First-principles data

formula, space group, system, theory, remark, result
TaN, P-6m2, "S trapped at a vacancy of Ta, S next to 2 N, including the vacancy's formation, S taken from S2 gas, removed Ta referred to the pure element", r2SCAN+rVV10 on rescaled r2SCAN geometries, not checked against measurements, solution energy (without zero-point energy) 5.74 eV; solution energy (with zero-point energy from r2SCAN) 5.77 eV
added tin atom in amorphous SiO2 with OH/Si = 1/6, -, "q = +1 e, Fermi level in mid-gap, arithmetic mean over the global-minimum sites of the cells", PBEsol on r2SCAN geometries, not checked against measurements; the glass is a bond-switching model, solution energy (against bulk Sn) 1.91 eV; solution energy (against a free Sn atom) -1.66 eV
purple plague, "Fm-3m, no. 225", Li on the Al site (LiAl), r2SCAN, not checked against measurements, solution energy (against bulk Li and bulk Al) 0.24 eV
ScAl, Pm-3m, "Fe on Sc's site, rich limits set by the pure elements or spontaneous vacancies, ignoring other compounds", PBEsol on r2SCAN geometries, not checked against measurements; may not be converged with the cell's size, "solution energy (Sc-rich, Fe from bulk Fe) 1.37 eV; solution energy (Al-rich, Fe from bulk Fe) 0.44 eV"
titanium monosilicide, "Pnma, no. 62", Ir on the Si site (IrSi), optB86b-vdW on r2SCAN geometries, not checked against measurements, solution energy (against bulk Ir and bulk Si) 0.81 eV
added Ti atom in a-LaAlO3, -, "q = +3 e, Fermi level in mid-gap, arithmetic mean over the global-minimum sites of the cells", r2SCAN+rVV10 on r2SCAN geometries, not checked against measurements; a learned potential made the glass, solution energy (against bulk Ti) -3.26 eV; solution energy (against a free Ti atom) -8.13 eV
rhodium silicide, "Pnma, no. 62", Cr interstitial (Cr_{i}), RPBE on r2SCAN geometries, not checked against measurements, solution energy (against bulk Cr) 3.05 eV
added Sn atom in a-ZrO2, -, "q = +3 e, Fermi level in mid-gap, arithmetic mean over the global-minimum sites of the cells", DD-PBE0 on r2SCAN geometries, not checked against measurements; a learned potential made the glass, solution energy (against a free Sn atom) -2.95 eV
single Ni impurity atom in H-free SiOC glass with 9% C, -, "q = +1 e, Fermi level in mid-gap, arithmetic mean over the global-minimum sites of the cells", r2SCAN, not checked against measurements; the glass is a bond-switching model, solution energy (against bulk Ni) 2.38 eV; solution energy (against a free Ni atom) -2.21 eV
NiSi2, Fm-3m, "interstitial H, most stable site, H taken from H2 gas", RPBE on rescaled r2SCAN geometries, not checked against measurements, solution energy (without zero-point energy) 1.66 eV; solution energy (with zero-point energy from r2SCAN) 1.67 eV
one W interstitial in carbon-doped oxide (SiCOH) with a methyl-to-Si ratio of 1/3, -, "q = +2 e, Fermi level in mid-gap, arithmetic mean over the global-minimum sites of the cells", r2SCAN, not checked against measurements; the glass is a bond-switching model, solution energy (against bulk W) 7.24 eV; solution energy (against a free W atom) -0.69 eV
Ni2Si, Pnma, Ga on Si's site, PBEsol on r2SCAN geometries, not checked against measurements, solution energy (against bulk Ga and bulk Si) 0.59 eV
AlCTi2, "P63/mmc, no. 194", "nitrogen trapped by the titanium vacancy, 2 Al and 2 Ti around N, a single Al shifted from its regular site to one normally occupied by Ti, counting the energy to form the vacancy, N uptake from NH3 giving off H2, removed Ti placed in a pure Ti reservoir", r2SCAN+rVV10 on rescaled r2SCAN geometries, not checked against measurements, solution energy (without zero-point energy) 3.90 eV; solution energy (with zero-point energy from r2SCAN) 3.46 eV
molybdenum mononitride, "Pnma, no. 62", "sulfur trapped by the nitrogen vacancy, S adjacent to 6 Mo and 6 N, including the cost of creating the vacancy, H2S as S source with H2 as by-product, elemental reservoir for the removed N", RPBE on rescaled r2SCAN geometries, "not checked against measurements; the defect's cell may have distorted, which slightly raises its energy", solution energy (without zero-point energy) 2.02 eV; solution energy (with zero-point energy from r2SCAN) 1.97 eV
an extra Rh atom in amorphous sp²-bonded BN, -, "charge 0, mean over cells' lowest sites", PBEsol on r2SCAN geometries, not checked against measurements; the glass is a bond-switching model; the guest binds to a flaw of the glass in some cells; the glass settled further in some cells, solution energy (against bulk Rh) 1.52 eV; solution energy (against a free Rh atom) -5.15 eV
tungsten disilicide, "I4/mmm, no. 139", Ir interstitial (Ir_{i}), optB86b-vdW on r2SCAN geometries, not checked against measurements; may not be converged with the cell's size, solution energy (against bulk Ir) 4.13 eV